## alpha-quartz silica in P3₂21, No. 154, substitutional Nb on the Si site (Nb_{Si}), charge 0, spin 1/2, about C2 symmetry, nucleus: O with 1 Si at 1.61 Å and 1 Nb at 1.90 Å, 1.9 Å from the atom with the most spin, mean of 2 alike
r²SCAN on HSE06 geometries results
remark: in a test radical the isotropic part was over 25% off the all-electron value
isotropic ¹⁷O hyperfine coupling a: 0.05 MHz
axial ¹⁷O hyperfine coupling b (A∥ = a + 2b): -6.25 MHz